Crystal; Symmetry; Case; Functional; Remark; Result
gas-phase reaction Hf(NH2)I3 + NH3 → Hf(NH2)2I2 + HI; -; -; ωB97X-D3(BJ); -; "new Hf–N bond length in the first product 2.01 Å; Hf–N Mayer bond order in the first product (new bond) 1.22; Hirshfeld charge of Hf in the first product 0.61 e; length of the newly formed H–I bond in the second product 1.61 Å; Mayer bond index for the H-I bond formed in the second product 0.99"
SiH2Cl2* scission to SiHCl2* + H* over Ni-terminated δ-phase Ni2Si (100) (lattice axes b < a < c) carrying 2.9 preadsorbed PF3 per nm²; -; simulation cell of 1.05 nm² in the surface plane; harmonic transition-state theory on r²SCAN+rVV10//rev-vdW-DF2; "the same calculation in rev-vdW-DF2 missed its lab check on clean surfaces' barriers; the layer rearranges into a higher form than its reference, and a lower one may exist; it may split as it lands"; "log₁₀ of the forward rate constant kf (s⁻¹) at 200 °C 12.8; log₁₀ of the forward rate constant kf (s⁻¹) at 300 °C 12.9; log₁₀ of the forward rate constant kf (s⁻¹) at 400 °C 12.9"
gaseous CuOI; -; -; ωB97M-V//ωB97X-D3(BJ); -; spin multiplicity of the ground state 3
hexagonal aluminum nitride; P6_3mc; Mg interstitial at the a+c mixed threading dislocation core, slip vector 1/3⟨11-23⟩, slip plane (1-100), line sense [0001], minimum-energy core found, single defect in a cell 10.0 Å long along the line; r2SCAN; not checked against measurements; "core-site defect level (+2/+1) above bulk Ev 1.28 eV; core-site defect level (+1/0) above bulk Ev 1.51 eV; core-site defect level (0/-2) above bulk Ev 3.06 eV; charge transition level ε(+2/0) in the bulk, relative to the VBM 4.13 eV; charge transition level ε(0/-1) in the bulk, relative to the VBM 4.74 eV"
orthorhombic Hf0.5Zr0.5O2 between W(001) electrodes with 6.0 more O per nm²; -; "O atom (bonded to 1 Si at 1.70 Å, 2 Hf at 2.19 to 2.28 Å and 1 Zr at 2.33 Å; bonded to the added Si; 4.4 Å into the orthorhombic Hf0.5Zr0.5O2 from the electrode's outer plane that the polarization points towards) at Si on Zr's site (3.5 Å into the orthorhombic Hf0.5Zr0.5O2 from the electrode's outer plane that the polarization points towards) in a stack"; r²SCAN ΔSCF; "atoms' shifts narrowly missed their lab check; one small model of the interface; the stack has a lower, rebuilt form; atoms move off their sites; the shift's zero is unsure by a few tenths of an eV"; ΔBE O 1s vs. the mean reference line at 3 to 5.5 Å from the metal in pristine o-Hf0.5Zr0.5O2 1.80 eV
monoclinic ZrO2; P21/c; Si on Zr's site next to Ta on Zr's site, charge 0, spin 1/2, about C1 symmetry, nucleus: O with 3 Zr at 2.07 to 2.17 Å, 2.8 Å from the atom with the most spin; HSE06; this charge is never the stable one; "¹⁷O A-tensor eigenvalue of smallest magnitude -24.2 MHz; intermediate-magnitude principal value of the ¹⁷O hyperfine tensor -24.3 MHz; principal component of A(¹⁷O) with the largest absolute value -32.3 MHz; core contribution to the ¹⁷O Fermi contact term 1.53 MHz"
aqueous-phase Si–H bond scission by H2O with H3PO4 assistance in the Si model cluster Si(SiH3)2F-H; -; 3 additional explicit water molecules, 1 M etchant, associative mechanism; r²SCAN-D4/SMD//B3LYP-D4; this method missed its lab check; "free energy of activation ΔG_act (25 °C, max. rise from reactants or any prior minimum) 80.3 kJ mol⁻¹; log10 of the pseudo-first-order Eyring rate constant per bond in s⁻¹ at 25 °C and 1 mol/L etchant -1.3"
gas-phase dissociative electron attachment e⁻ + MgCp(NEt2) → MgCp + NEt2⁻; -; -; B2GP-PLYP-D3(BJ)//ωB97X-D3(BJ); not checked against measurements; thermochemical threshold at 0 K 2.37 eV
amorphous indium-zinc oxide (5:1 In:Zn); -; "O atom (bonded to 3 In and 1 Zn; 3.31 Å from the defect) at interstitial H (charge -1; as a hydroxyl; nearest metals Zn at 2.4 Å, In at 2.6 Å, In at 2.6 Å, In at 2.7 Å and In at 2.9 Å)"; HSE06 on r²SCAN geometries; "such values missed their lab check; a learned potential made the glass; metals trap two of the electrons, and in HSE06 such forms are almost never as stable as charge +1; includes a lasting rearrangement of the glass"; oxygen-17 quadrupolar coupling C_Q 3.39 MHz
amorphous In-Ga-Zn oxide (In:Ga:Zn = 1:3:6); -; mean spectrum of 8 random O atoms, defect-free, quenched sample 8, 1 eV broadening, energy scale calibrated to ZnO's measured peak; r²SCAN with half a core hole; "such values missed their lab check; a learned potential made the glass"; "O K-edge onset energy (σ = 0.25 Mb) 532.12 eV; O K-edge XAS centroid (528–548 eV) 538.87 eV; O K-edge absorption peak energy (single peak) 537.4 eV"
orthorhombic hafnium oxide; Pca2_1; Y-Ta pair (YHf–TaHf), charge -1, spin 1/2, about C1 symmetry, nucleus: Y with 7 O at 2.19 to 2.35 Å, part of the defect, 3.7 Å from the atom with the most spin; HSE06; the electron may be partly the host's own; "Voronoi spin population of the atom 0.000 electrons; d-orbital spin population in the atom's PAW sphere 0.001 electrons"
low-cristobalite SiO2(101) (single-silanol coverage: 4.9 nm⁻²); -; "band of the O-C stretch of CH2 bonded to C and O (mixed with the rock of CH3 bonded to C; the 2nd highest in wavenumber of 3 such; one mode per cell) at the reacting site after the step O-H* + Hf(OEt)4 → O-Hf(OEt)3* + EtOH, lateral cell size 1.6 nm²"; r²SCAN+rVV10; the product may have lower forms; "mean internuclear distance r of the bonds taking part in the stretch 1.415 Å; longitudinal Cartesian force constant between the bonded atoms 19.6 eV/Å²; assigned motion's contribution to the vibrational band 42 %"